formula	symmetry	functional	heat of formation [eV per atom]
rhombohedral AlC3Nb2Ti	R3m, No. 160	PET-OMat-S (machine-learned potential)	-0.31
Sn2GeTe3	Immm	r²SCAN	-0.16